Crystal  Symmetry  Theory  Result
RhInSn  No. 216  r²SCAN  volume 21.0 Å³/atom
MgMn4O5  I-4m2  GGA-PBE  calculated band gap 0.24 eV